Relaxed structures from a DFT study of interstitial O near the interface of HfO2/SiO2 on Si0.5Ge0.5(001) strained to Si

They can include metastable forms and reference structures, such as a clean host or a free molecule. Learned potentials proposed many of the starting structures, and made any amorphous part.

A periodic cell (Ge40H4Hf33O131Si82, charge -1, net moment 1 μB), relaxed in r2SCAN:
290
Lattice="10.8885 0 0 0 10.8885 0 1.0953 -0.3708 38.3968" pbc="T T T"
O 8.326 8.104 0.031
Si 9.469 9.257 0.14
Si 4.041 3.845 0.162
Si 1.979 7.039 0.244
Si 4.047 9.418 0.223
Si 1.605 1.724 0.269
Si 7.222 6.954 0.346
Si 7.492 1.791 0.427
Si 9.127 3.598 0.431
Si 0.213 8.094 1.436
Si 2.843 0.072 1.488
Si 5.654 2.733 1.537
Ge 5.614 8.211 1.529
Si 8.485 0.026 1.567
Si 3.033 5.47 1.574
Ge 0.084 2.782 1.672
Si 8.319 5.394 1.672
Si 4.264 1.363 2.904
Si 9.773 6.772 2.931
Ge 1.554 9.498 2.883
Ge 7.028 9.584 2.943
Ge 1.563 4.178 2.978
Ge 4.331 6.819 3.022
Ge 9.764 1.299 3.103
Ge 6.942 4.069 3.057
Si 5.596 0.009 4.339
Si 2.928 2.725 4.302
Si 2.936 8.2 4.349
Si 8.398 8.151 4.292
Si 8.37 2.714 4.412
Si 0.182 5.476 4.405
Ge 0.269 10.821 4.447
Ge 5.648 5.462 4.488
Ge 6.992 1.341 5.757
Ge 1.629 1.389 5.799
Ge 4.205 4.07 5.793
Si 9.735 4.077 5.781
Ge 1.586 6.827 5.756
Ge 7.079 6.851 5.814
Si 4.287 9.53 5.763
Ge 9.689 9.483 5.786
Si 2.968 -0.006 7.182
Si 8.367 0.005 7.168
Ge 5.631 2.721 7.183
Si 11.073 2.715 7.177
Si 8.41 5.43 7.188
Si 2.916 5.479 7.191
Ge 0.205 8.149 7.209
Si 5.631 8.177 7.176
Si 9.715 1.349 8.559
Ge 4.285 1.351 8.617
Ge 1.574 4.085 8.566
Ge 7.015 4.099 8.597
Si 4.285 6.808 8.572
Ge 9.719 6.786 8.631
Ge 1.585 9.547 8.604
Ge 7.039 9.512 8.57
Ge 5.695 -0.005 10.017
Si 11.023 -0.024 9.965
Si 8.365 2.682 9.964
Si 2.956 2.764 9.982
Ge 11.1 5.42 10.042
Si 5.614 5.455 9.977
Si 2.963 8.162 9.98
Si 8.391 8.185 10.018
Ge 1.57 1.334 11.264
Si 4.33 4.075 11.395
Ge 9.645 4.061 11.397
Ge 1.593 6.845 11.422
Ge 7.016 6.794 11.369
Ge 4.315 9.512 11.413
Si 9.723 9.522 11.442
Ge 7.058 1.354 11.471
Si 2.921 0.034 12.705
Ge 11.053 2.627 12.707
Si 5.69 2.764 12.826
Si 2.978 5.448 12.758
Si 8.291 5.425 12.819
Si 11.097 8.201 12.841
Si 8.373 -0.066 12.902
Ge 5.709 8.163 12.885
Ge 1.538 4.085 14.015
Si 4.264 1.382 14.094
Si 9.664 6.829 14.14
Ge 4.179 6.869 14.233
Ge 1.72 9.499 14.165
Ge 9.751 1.292 14.268
Ge 6.854 4.229 14.315
Ge 7.032 9.546 14.464
Si 10.865 5.238 15.327
Si 2.657 2.535 15.355
Si 8.624 3.043 15.438
Si 0.583 0.178 15.531
Si 5.122 10.61 15.497
Si 8.243 7.837 15.774
O 1.611 1.396 15.902
O 9.789 4.119 15.929
Si 3.634 8.751 15.902
Si 5.462 6.601 16.175
O 7.086 6.744 16.15
H 0.73 5.869 16.435
O 3.09 3.317 16.724
H 5.509 0.277 16.828
O 8.105 2.28 16.797
O 4.846 7.98 16.818
O 11.183 10.356 16.991
O 2.472 8.797 17.091
O 5.084 5.397 17.167
O 8.962 8.093 17.249
Si 1.253 9.425 17.93
Si 7.852 2.728 18.32
Si 2.59 3.358 18.258
O 10.042 5.916 18.341
O 6.446 3.523 18.363
O 1.068 3.964 18.377
Si 5.284 4.624 18.537
Si 9.797 7.508 18.512
O 11.22 8.262 18.581
O 9.225 3.473 18.817
O 2.66 1.862 18.853
O 3.797 4.156 19.025
Si 10.509 4.483 18.953
O 1.884 10.259 19.17
O 7.528 1.46 19.253
O 5.907 5.576 19.698
Si 2.059 0.801 19.886
O 9.007 7.747 19.956
O 0.584 1.387 20.275
O 6.71 10.078 20.319
O 10.74 4.711 20.537
Si 7.567 0.56 20.573
O 9.158 0.276 20.818
O 2.954 0.652 21.224
Si 6.396 5.179 21.183
Si 10.41 1.072 21.418
O 7.849 4.538 21.448
Si 9.216 8 21.546
Hf 6.027 8.797 21.619
O 5.307 4.138 21.826
O 6.395 6.657 21.882
O 10.381 8.963 21.927
O 7.081 1.244 21.954
O 3.289 5.77 22.011
Hf 9.75 4.487 22.153
O 4.177 8.246 22.247
O 10.043 2.438 22.288
O 9.348 6.593 22.412
O 7.874 8.571 22.383
O 2.843 3.171 22.537
O 1.575 7.707 22.487
Si 3.904 4.374 22.552
O 11.078 0.3 22.683
Si 3.038 7.195 22.713
O 5.445 10.27 22.896
Hf 3.147 1.056 23.136
O 11.316 4.843 23.487
Hf 0.714 9.246 23.453
O 2.608 9.969 23.621
Hf 7.608 6.644 23.67
Hf 6.596 0.869 23.842
O 4.915 1.966 23.911
O 1.599 1.829 24.099
O 3.858 4.611 24.209
O 6.492 5.017 24.167
Hf 10.449 1.551 24.311
O 8.42 1.984 24.348
O 8.882 4.88 24.299
O 3.367 7.214 24.388
O 5.908 7.622 24.4
Hf 4.471 9.199 24.442
Hf 1.858 3.845 24.518
O 11.487 7.841 24.994
Hf 10.451 6.048 25.071
O 8.755 7.469 25.127
O 10.651 10.602 25.07
O 6.238 10.167 25.215
Hf 7.526 3.616 25.349
Hf 5.065 5.936 25.328
O 3.73 0.356 25.392
O 11.009 3.096 25.604
O 1.399 5.496 25.814
O 6.592 1.685 25.874
Hf 4.561 2.211 26.049
O 2.735 3.022 26.245
O 5.611 4.023 26.279
Hf 2.181 7.333 26.34
O 3.739 8.789 26.354
O 6.725 6.281 26.668
O 3.783 6.039 26.848
O 9.808 6.006 26.948
O 8.62 9.778 26.856
Hf 6.836 -0.231 27.076
Hf 8.319 7.596 27.118
Hf 10.541 10.422 27.12
O 1.471 0.782 27.179
O 8.02 3.764 27.242
O 1.303 9.128 27.202
Hf 3.042 10.486 27.229
O 9.941 1.456 27.358
Hf 0.961 2.723 27.492
O 4.712 0.901 27.683
O 6.508 8.83 27.883
Hf 6.532 4.92 28.229
O 1.97 6.918 28.407
O 9.994 7.959 28.354
O 7.286 1.14 28.517
O 10.41 3.918 28.535
Hf 8.898 2.498 28.705
O 2.258 3.807 28.653
O 4.924 3.679 28.798
Hf 3.401 5.484 28.826
O 8.045 6.178 28.888
Hf 9.976 5.86 29.082
O 5.248 6.397 29.182
O 2.794 9.73 29.196
O 10.643 10.343 29.206
Hf 0.857 8.519 29.309
Hf 5.62 1.885 29.534
O 0.951 1.875 29.674
O 7.322 3.472 29.734
Hf 5.787 8.337 29.714
O 5.434 10.495 29.993
O 3.75 1.513 30.223
O 11.091 6.941 30.443
Hf 2.384 2.978 30.527
O 9.303 1.885 30.6
O 2.932 5.121 30.713
O 7.405 8.209 30.689
Hf 3.629 10.369 30.848
Hf 10.925 0.497 30.913
O 9.559 4.671 31.064
O 4.424 8.474 31.212
O 0.942 9.365 31.217
O 5.872 2.51 31.566
Hf 7.953 3.246 31.723
O 1.97 0.858 31.927
O 1.078 3.691 31.975
Si 10.598 4.504 32.281
Si 7.733 8.405 32.259
O 3.523 3.382 32.398
O 7.097 4.931 32.397
O 9.193 7.844 32.524
Hf 11.186 7.871 32.472
O 9.902 0.095 32.6
O 2.414 7.215 32.585
O 7.483 9.953 32.629
Si 4.854 2.603 32.842
Hf 2.534 5.186 32.787
O 7.825 1.703 32.947
O 11.255 5.814 32.948
O 3.235 9.838 33.022
O 6.522 7.592 33.075
Si 8.428 0.245 33.242
O 4.284 1.117 33.204
Si 2.771 0.476 33.315
O 4.747 5.945 33.263
Hf 4.077 7.952 33.283
O 9.78 3.577 33.373
Si 6.397 5.939 33.414
O 5.462 3.321 34.173
O 11.213 8.723 34.259
O 1.943 0.773 34.63
O 2.465 5.195 34.744
O 7.207 5.84 34.825
O 8.281 0.061 34.863
Si 10.002 3.427 35.039
O 3.439 7.611 35.137
O 11.528 2.873 35.376
O 3.504 2.54 35.638
O 8.8 2.506 35.565
O 9.667 4.913 35.562
O 9.28 7.464 35.56
Si 5.132 2.796 35.703
Si 10.777 8.137 35.693
O 6.211 1.56 35.826
Si 1.977 1.95 35.759
Si 8.514 6.052 35.784
Si 2.465 6.447 35.767
Si 7.824 1.236 35.875
O 11.844 6.972 36.039
O 5.47 3.791 36.948
O 10.843 9.211 36.937
O 1.891 1.244 37.211
O 2.887 5.874 37.225
O 7.911 5.951 37.285
O 8.162 0.771 37.37
H 5.745 9.593 37.373
H 10.69 3.635 37.488
O 4.025 7.925 38.195
O 3.954 2.357 38.379

A periodic cell (Ge40H4Hf33O131Si82, charge +1, net moment 1 μB), relaxed in r2SCAN:
290
Lattice="10.8885 0 0 0 10.8885 0 1.0953 -0.3708 38.3968" pbc="T T T"
O 2.811 2.793 0.03
Si 4.007 3.897 0.149
O 8.274 8.172 0.069
Si 9.435 9.307 0.12
Si 1.942 7.082 0.226
Si 3.999 9.478 0.202
Si 1.564 1.774 0.262
Si 7.186 6.999 0.328
Si 7.459 1.844 0.412
Si 9.091 3.659 0.419
Si 0.172 8.142 1.427
Si 2.802 0.129 1.488
Si 5.618 2.787 1.533
Ge 5.567 8.264 1.508
Si 8.45 0.084 1.559
Si 2.998 5.526 1.573
Ge 10.925 2.837 1.668
Si 8.28 5.447 1.674
Si 4.217 1.425 2.893
Si 9.726 6.836 2.92
Ge 1.498 9.559 2.866
Ge 6.974 9.649 2.913
Ge 6.889 4.135 3.049
Ge 1.513 4.241 2.96
Ge 4.279 6.892 3.009
Ge 9.71 1.365 3.096
Si 5.543 0.069 4.325
Si 2.874 2.789 4.29
Si 8.339 8.22 4.271
Ge 0.216 -0.005 4.444
Si 8.315 2.783 4.416
Si 0.129 5.535 4.394
Si 2.88 8.272 4.351
Ge 5.592 5.534 4.487
Ge 6.93 1.401 5.74
Ge 1.526 6.889 5.74
Ge 1.568 1.462 5.786
Ge 4.144 4.14 5.777
Si 9.678 4.152 5.775
Ge 7.019 6.938 5.799
Ge 9.625 9.549 5.766
Si 4.228 9.607 5.756
Si 2.904 0.073 7.178
Si 8.302 0.071 7.162
Ge 5.569 2.787 7.173
Si 11.013 2.787 7.173
Si 2.855 5.549 7.19
Si 8.349 5.519 7.172
Ge 11.024 8.211 7.199
Si 5.565 8.253 7.177
Si 9.642 1.423 8.538
Ge 4.211 1.439 8.614
Ge 1.504 4.166 8.561
Ge 6.944 4.195 8.557
Si 4.222 6.875 8.565
Ge 9.65 6.86 8.632
Ge 1.513 9.618 8.574
Ge 6.966 9.595 8.57
Si 10.945 0.042 9.937
Si 8.299 2.799 9.917
Ge 5.619 0.085 10.027
Si 2.892 2.866 9.995
Si 5.544 5.513 9.977
Si 2.877 8.229 9.954
Si 8.303 8.252 10.024
Ge 11.036 5.496 10.059
Ge 1.481 1.423 11.212
Ge 6.966 1.533 11.417
Ge 9.58 4.121 11.398
Si 4.237 4.197 11.438
Ge 6.936 6.84 11.373
Ge 1.528 6.928 11.427
Ge 4.233 9.561 11.378
Si 9.629 9.608 11.415
Si 2.841 0.124 12.624
Ge 10.998 2.686 12.714
Si 8.295 0.127 12.786
Si 8.26 5.505 12.832
Si 2.911 5.58 12.829
Si 10.975 8.247 12.813
Si 5.562 2.835 12.869
Ge 5.593 8.189 12.866
Ge 1.495 4.133 14.022
Ge 1.548 9.653 14.036
Si 4.128 1.409 14.093
Si 9.643 6.854 14.179
Ge 6.798 9.832 14.216
Ge 9.697 1.326 14.255
Ge 6.924 4.17 14.33
Ge 4.164 6.925 14.386
Si 2.561 2.559 15.376
Si 10.85 5.267 15.359
Si 8.665 3.01 15.518
Si 3.211 8.847 15.522
O 7.988 9.325 15.484
Si 4.917 10.578 15.474
Si 0.483 0.212 15.555
Si 5.83 5.846 15.673
O 1.487 1.449 15.923
Si 8.348 7.818 15.909
O 9.763 4.158 15.952
O 6.984 6.939 16.006
H 0.714 5.914 16.453
O 3.123 3.286 16.712
H 5.309 0.151 16.834
O 8.186 2.213 16.849
O 2.476 8.707 16.997
O 11.192 10.275 16.958
O 5.179 5.452 17.101
O 9.002 7.857 17.385
Si 1.291 9.375 17.914
Si 2.691 3.32 18.28
O 6.584 3.603 18.257
Si 7.928 2.706 18.377
O 1.167 3.895 18.411
O 10.201 5.821 18.434
Si 5.391 4.664 18.492
Si 9.905 7.391 18.635
O 11.293 8.22 18.605
O 9.335 3.388 18.847
O 2.793 1.833 18.875
O 3.913 4.162 18.955
Si 10.626 4.385 19.05
O 1.992 10.25 19.07
O 7.48 1.491 19.314
O 5.981 5.596 19.671
Si 2.152 0.756 19.887
O 9.096 7.653 20.034
O 0.67 1.328 20.256
O 6.769 10.041 20.331
Si 7.62 0.525 20.598
O 10.849 4.605 20.619
O 9.228 0.273 20.737
O 3.028 0.571 21.221
Si 6.453 5.181 21.172
Si 10.475 1.038 21.401
O 7.905 4.523 21.4
Si 9.27 7.961 21.619
Hf 6.075 8.786 21.669
O 5.354 4.14 21.792
O 6.46 6.647 21.882
O 10.426 8.95 21.943
O 7.177 1.177 21.999
O 3.321 5.741 22.009
Hf 9.774 4.438 22.205
O 4.22 8.213 22.218
O 10.08 2.394 22.271
O 7.928 8.549 22.428
O 2.914 3.127 22.511
Si 3.953 4.349 22.543
O 9.405 6.557 22.475
O 1.617 7.688 22.484
O 11.13 0.272 22.672
Si 3.08 7.172 22.71
O 5.466 10.261 22.922
Hf 3.212 1.027 23.142
O 11.35 4.802 23.502
Hf 0.765 9.224 23.47
O 2.657 9.942 23.627
Hf 7.64 6.626 23.709
Hf 6.646 0.836 23.885
O 4.97 1.946 23.923
O 1.652 1.805 24.086
O 3.899 4.583 24.2
O 6.526 4.993 24.169
Hf 10.496 1.524 24.306
O 8.916 4.845 24.314
O 8.467 1.968 24.365
O 3.408 7.195 24.386
O 5.938 7.606 24.397
Hf 1.904 3.818 24.526
Hf 4.5 9.182 24.472
O 11.527 7.815 24.999
Hf 10.488 6.024 25.083
O 8.794 7.45 25.146
O 10.692 10.582 25.071
O 6.273 10.139 25.24
Hf 5.092 5.911 25.331
O 3.768 0.334 25.396
Hf 7.557 3.592 25.366
O 11.053 3.061 25.603
O 1.435 5.47 25.818
O 6.634 1.66 25.897
Hf 4.595 2.193 26.063
O 2.771 3.002 26.251
O 5.641 4.002 26.282
Hf 2.211 7.31 26.354
O 3.766 8.768 26.37
O 6.754 6.262 26.665
O 3.814 6.018 26.854
O 8.65 9.763 26.867
O 9.845 5.985 26.957
Hf 6.869 -0.252 27.105
Hf 8.348 7.581 27.134
Hf 10.569 10.411 27.128
O 1.499 0.767 27.187
O 1.329 9.112 27.207
Hf 3.066 10.47 27.239
O 8.047 3.75 27.257
O 9.967 1.443 27.371
Hf 0.985 2.707 27.499
O 4.734 0.888 27.696
O 6.541 8.806 27.898
Hf 6.556 4.91 28.236
O 1.992 6.897 28.413
O 10.022 7.941 28.362
O 7.31 1.124 28.541
O 10.436 3.902 28.547
Hf 8.923 2.485 28.717
O 2.283 3.785 28.663
O 4.946 3.667 28.8
Hf 3.427 5.463 28.833
O 8.072 6.165 28.892
Hf 10.003 5.845 29.088
O 5.271 6.382 29.192
O 2.814 9.715 29.2
O 10.664 10.328 29.212
Hf 0.882 8.506 29.313
Hf 5.637 1.876 29.54
O 0.964 1.858 29.685
O 7.338 3.459 29.743
Hf 5.804 8.323 29.723
O 5.447 10.478 29.997
O 3.769 1.503 30.239
Hf 2.393 2.963 30.537
O 11.112 6.934 30.457
O 9.318 1.878 30.619
O 2.943 5.113 30.721
O 7.422 8.204 30.7
Hf 10.936 0.485 30.921
Hf 3.642 10.359 30.851
O 9.569 4.667 31.068
O 4.436 8.464 31.224
O 0.963 9.36 31.224
O 5.885 2.503 31.577
Hf 7.963 3.24 31.726
O 1.982 0.859 31.939
O 1.086 3.689 31.985
Si 10.608 4.505 32.282
Si 7.743 8.403 32.269
O 3.528 3.378 32.41
O 7.104 4.926 32.405
O 9.201 7.839 32.545
Hf 11.193 7.866 32.463
O 9.913 0.086 32.615
O 2.42 7.215 32.596
O 7.49 9.949 32.647
Si 4.862 2.603 32.845
Hf 2.541 5.186 32.784
O 7.836 1.706 32.969
O 11.261 5.812 32.959
O 3.251 9.841 33.036
O 6.526 7.589 33.081
Si 8.438 0.244 33.25
O 4.294 1.125 33.241
Si 2.783 0.477 33.323
O 4.748 5.942 33.272
Hf 4.087 7.954 33.279
O 9.783 3.585 33.379
Si 6.398 5.937 33.41
O 5.462 3.336 34.178
O 11.227 8.728 34.259
O 1.949 0.781 34.639
O 2.454 5.201 34.755
O 7.205 5.842 34.831
O 8.282 0.069 34.879
Si 9.996 3.441 35.035
O 3.445 7.621 35.15
O 11.518 2.888 35.394
O 8.799 2.526 35.587
O 9.666 4.924 35.577
O 9.281 7.478 35.578
Si 1.968 1.967 35.749
O 3.498 2.554 35.668
Si 5.124 2.813 35.695
Si 10.78 8.15 35.683
O 6.204 1.584 35.846
Si 8.513 6.064 35.772
Si 2.461 6.463 35.757
Si 7.816 1.256 35.865
O 11.848 7 36.076
O 10.82 9.239 36.931
O 5.449 3.817 36.951
O 1.866 1.274 37.218
O 2.882 5.893 37.232
O 7.903 5.977 37.283
O 8.137 0.798 37.378
H 5.692 9.659 37.356
H 10.678 3.721 37.495
O 3.969 7.988 38.208

A periodic cell (Ge40H4Hf33O131Si82), relaxed in r2SCAN:
290
Lattice="10.8885 0 0 0 10.8885 0 1.0953 -0.3708 38.3968" pbc="T T T"
O 8.373 8.04 0.045
Si 9.503 9.206 0.144
Si 4.072 3.789 0.158
Si 2.011 6.981 0.235
Si 4.092 9.354 0.218
Si 1.637 1.667 0.253
Si 7.258 6.898 0.342
Si 7.523 1.736 0.414
Si 9.165 3.537 0.424
Si 0.251 8.035 1.429
Si 2.878 0.009 1.471
Si 5.689 2.674 1.528
Ge 5.653 8.146 1.53
Si 3.062 5.405 1.565
Si 8.511 10.856 1.559
Ge 0.12 2.715 1.666
Si 8.355 5.33 1.662
Si 4.304 1.291 2.887
Si 9.815 6.702 2.917
Ge 1.602 9.426 2.87
Ge 7.069 9.515 2.937
Ge 6.986 3.998 3.044
Ge 1.603 4.105 2.97
Ge 4.38 6.734 3.009
Ge 9.804 1.226 3.09
Si 2.969 2.645 4.287
Si 2.988 8.116 4.323
Si 8.44 8.075 4.279
Si 5.634 10.823 4.325
Si 8.41 2.641 4.391
Si 0.221 5.4 4.389
Ge 0.309 10.742 4.43
Ge 5.694 5.377 4.482
Ge 7.04 1.262 5.734
Ge 1.645 6.739 5.729
Si 4.337 9.435 5.738
Ge 1.674 1.302 5.782
Ge 4.255 3.974 5.783
Si 9.777 3.995 5.759
Ge 7.132 6.766 5.803
Ge 9.736 9.399 5.772
Si 0.221 2.627 7.149
Si 3.006 10.769 7.148
Si 8.413 10.816 7.144
Ge 5.673 2.612 7.174
Si 8.469 5.345 7.175
Si 2.967 5.388 7.168
Ge 0.271 8.063 7.176
Si 5.682 8.089 7.16
Si 9.766 1.257 8.54
Ge 1.623 3.982 8.528
Ge 7.101 9.425 8.545
Ge 4.337 1.194 8.587
Ge 7.059 4.011 8.562
Si 4.324 6.724 8.55
Ge 9.819 6.69 8.604
Ge 1.627 9.456 8.596
Si 2.978 2.601 9.9
Si 8.405 2.589 9.921
Si 5.66 5.37 9.934
Ge 0.317 5.337 10.035
Si 2.995 8.064 9.975
Si 8.51 8.122 9.956
Ge 5.718 10.719 10.028
Si 11.072 10.776 9.963
Ge 7.115 6.752 11.245
Ge 1.63 1.213 11.28
Si 4.332 3.924 11.252
Ge 9.735 3.948 11.324
Ge 7.11 1.224 11.406
Ge 1.687 6.75 11.477
Ge 4.34 9.342 11.471
Si 9.806 9.429 11.46
Si 2.977 -0.071 12.749
Ge 11.093 2.537 12.687
Si 5.685 2.626 12.674
Si 3.075 5.244 12.721
Si 8.41 5.391 12.658
Ge 5.801 7.958 12.879
Si 11.146 8.087 12.904
Si 8.394 10.73 12.877
Ge 1.518 4.04 14.005
Ge 6.864 4.192 14.006
Ge 4.963 5.94 13.99
Si 4.274 1.388 14.082
Ge 9.694 1.284 14.233
Si 9.592 6.78 14.16
Ge 1.722 9.459 14.26
Ge 7.003 9.489 14.434
Si 10.828 5.206 15.306
Si 2.64 2.523 15.36
Si 8.545 3.038 15.427
Si 5.213 10.724 15.531
Si 0.502 0.203 15.562
Si 8.124 7.818 15.807
O 1.602 1.368 15.881
O 9.724 4.097 15.876
Si 3.432 9.199 16.031
Si 5.227 6.614 16.156
O 6.828 6.925 16.274
H 0.701 5.81 16.42
O 4.294 7.892 16.452
O 3.087 3.283 16.733
H 5.717 0.428 16.802
O 8.029 2.293 16.782
O 11.013 10.482 17.045
O 8.911 8.05 17.236
O 4.862 5.555 17.292
O 2.512 9.413 17.36
Si 1.081 9.646 18.077
O 6.434 3.681 18.211
Si 7.791 2.803 18.305
Si 2.562 3.321 18.267
O 10.054 5.923 18.328
O 1.05 3.96 18.363
Si 9.786 7.509 18.5
O 11.207 8.278 18.47
Si 5.216 4.674 18.57
O 2.577 1.805 18.822
O 9.197 3.499 18.767
Si 10.496 4.486 18.96
O 3.779 4.076 19.06
O 7.371 1.603 19.285
O 1.435 10.396 19.454
O 5.849 5.596 19.734
O 9.018 7.782 19.94
Si 1.948 0.932 20.015
O 6.715 10.157 20.325
O 0.593 1.721 20.451
O 10.71 4.72 20.535
Si 7.542 0.661 20.58
O 9.164 0.464 20.71
Si 6.375 5.243 21.22
O 2.936 0.733 21.266
O 7.835 4.608 21.446
Si 10.352 1.23 21.471
Si 9.211 8.067 21.535
Hf 6.018 8.888 21.647
O 5.296 4.197 21.868
O 6.389 6.737 21.88
O 10.378 9.038 21.88
O 7.101 1.288 21.997
O 3.28 5.836 22.012
Hf 9.733 4.575 22.182
O 4.162 8.316 22.232
O 9.95 2.541 22.391
O 9.337 6.67 22.412
O 7.875 8.648 22.375
O 1.56 7.778 22.476
O 2.832 3.237 22.571
Si 3.887 4.446 22.581
O 10.965 0.373 22.704
Si 3.023 7.267 22.708
O 5.414 10.353 22.912
Hf 3.142 1.129 23.191
Hf 0.683 9.315 23.444
O 11.311 4.925 23.494
O 2.573 10.038 23.625
Hf 7.597 6.725 23.682
Hf 6.578 0.93 23.888
O 4.911 2.048 23.951
O 1.559 1.883 24.1
O 3.832 4.698 24.229
O 6.482 5.097 24.163
O 8.868 4.946 24.299
Hf 10.411 1.604 24.371
O 8.386 2.031 24.403
O 3.353 7.293 24.383
O 5.896 7.7 24.396
Hf 1.837 3.904 24.532
Hf 4.442 9.267 24.452
O 11.476 7.897 24.981
Hf 10.439 6.108 25.087
O 8.747 7.529 25.14
O 10.641 10.636 25.083
O 6.222 10.22 25.228
Hf 5.057 6.008 25.332
O 3.715 0.416 25.392
Hf 7.504 3.683 25.357
O 10.993 3.172 25.619
O 1.388 5.556 25.827
O 6.569 1.734 25.919
Hf 4.554 2.269 26.098
O 2.718 3.072 26.247
O 5.597 4.087 26.267
Hf 2.168 7.389 26.338
O 3.729 8.845 26.36
O 6.721 6.32 26.669
O 3.773 6.101 26.848
O 8.601 9.82 26.872
O 9.796 6.05 26.96
Hf 6.81 -0.201 27.1
Hf 8.305 7.641 27.136
Hf 10.523 10.457 27.13
O 1.456 0.826 27.176
O 8.01 3.805 27.246
O 1.287 9.166 27.208
Hf 3.023 10.529 27.244
O 9.927 1.498 27.337
Hf 0.95 2.766 27.501
O 4.701 0.914 27.698
O 6.5 8.847 27.889
Hf 6.52 4.952 28.232
O 1.961 6.961 28.411
O 9.976 7.997 28.373
O 7.286 1.163 28.533
O 10.398 3.952 28.543
Hf 8.888 2.529 28.705
O 2.253 3.845 28.654
O 4.922 3.672 28.76
Hf 3.378 5.528 28.82
O 8.029 6.211 28.897
Hf 9.959 5.891 29.093
O 5.236 6.41 29.183
O 2.777 9.767 29.201
O 10.636 10.382 29.211
Hf 0.842 8.551 29.317
Hf 5.621 1.909 29.542
O 0.951 1.908 29.671
O 7.316 3.502 29.737
Hf 5.787 8.349 29.722
O 5.435 10.503 29.991
O 3.752 1.531 30.229
O 11.087 6.963 30.448
Hf 2.39 3.002 30.523
O 9.302 1.915 30.599
O 2.947 5.14 30.711
O 7.402 8.211 30.698
Hf 3.634 10.385 30.849
Hf 10.926 0.527 30.916
O 9.555 4.694 31.073
O 4.419 8.485 31.211
O 0.929 9.387 31.223
O 5.873 2.529 31.568
Hf 7.953 3.265 31.726
O 1.971 0.875 31.926
O 1.081 3.715 31.966
Si 10.6 4.52 32.283
Si 7.731 8.421 32.265
O 3.524 3.397 32.4
O 7.099 4.949 32.4
O 9.192 7.866 32.538
Hf 11.184 7.887 32.474
O 9.902 0.114 32.595
O 2.413 7.23 32.589
O 7.477 9.973 32.613
Si 4.853 2.616 32.842
Hf 2.535 5.202 32.78
O 7.824 1.721 32.952
O 11.254 5.829 32.954
O 3.237 9.849 33.02
O 6.522 7.611 33.089
Si 8.426 0.26 33.232
O 4.285 1.128 33.201
Si 2.773 0.486 33.31
O 4.75 5.959 33.264
Hf 4.077 7.964 33.288
O 9.793 3.578 33.373
Si 6.399 5.955 33.418
O 5.467 3.323 34.178
O 11.226 8.719 34.272
O 1.947 0.772 34.628
O 2.47 5.184 34.737
O 7.213 5.844 34.828
O 8.288 0.054 34.85
Si 10.014 3.418 35.037
O 3.445 7.604 35.145
O 11.539 2.868 35.385
O 3.515 2.531 35.649
O 8.817 2.495 35.572
O 9.678 4.902 35.566
O 9.292 7.453 35.574
Si 5.144 2.783 35.7
Si 10.792 8.119 35.697
O 6.225 1.549 35.824
Si 1.987 1.942 35.758
Si 8.525 6.04 35.781
Si 2.476 6.431 35.763
Si 7.837 1.224 35.867
O 11.857 6.955 36.052
O 5.488 3.767 36.956
O 10.862 9.187 36.951
O 1.909 1.219 37.207
O 2.903 5.834 37.215
O 7.925 5.918 37.284
O 8.178 0.737 37.358
H 5.801 9.524 37.372
H 10.734 3.584 37.489
O 4.072 7.859 38.2
O 3.998 2.287 38.381
